We ran rev-vdW-DF2 on ordered Rb₂Se₀.₅S₀.₅ in P4/mmm, no. 123 and found that its net magnetic moment is 0.00 μB per atom.

When MgAl2GeO6 in R3 is calculated with r²SCAN, the formation energy is -2.80 eV per atom.